Simulation summary

Within HSE06 on r2SCAN geometries, an H atom (of a hydroxyl; nearest O at 0.975 and 2.16 Å; its O has Ga at 1.93 Å (which has 4 O), Zn at 2.18 Å (4 O)) at interstitial H (charge +1; as a hydroxyl; nearest metals Ga at 2.4 Å, Zn at 2.5 Å, Zn at 2.7 Å, Zn at 2.7 Å and Zn at 3.2 Å) in a-InGaZnO4 (low density, 4.75 g/cc) (remark: such values missed their lab check, which had only other elements; a learned potential made the glass) is found to have a quadrupole coupling C_Q of ²H of 0.271 MHz and a field-gradient asymmetry η of 0.05.